DFT results

- K$_2$Sn$_2$BiAs [Pca2$_1$, no. 29]: r2SCAN average volume per atom 35.0 Å³/atom
- TlCuThTeSe$_2$ [Cmcm, no. 63]: r2SCAN+rVV10 average volume per atom 29.4 Å³/atom
- Cs$_2$TlSbI$_6$ [R-3, no. 148]: r2SCAN+rVV10 average volume per atom 47.2 Å³/atom
- RbIO$_2$F$_2$ [Pca2$_1$, no. 29]: r2SCAN+rVV10 average volume per atom 18.0 Å³/atom